Simulation summary

[DFT (r2SCAN)] Ba2CN2I2 (C2/m): harmonic mean of the directional hole effective masses = 1.305 m0
[DFT (r2SCAN)] monoclinic Cd₂HgZnTeSe₂S (Pm, #6) (remark: doubtful): harmonic mean of the directional hole effective masses = 0.524 m0
[rMS-RPBEl] Ga4AlAs5 (R3m): harmonic mean of the directional hole effective masses = 0.125 m0
[hybrid DFT (HSE06)] triclinic In₂GaAuO₆ (P-1, #2) (remark: doubtful): harmonic mean of the directional hole effective masses = 2.059 m0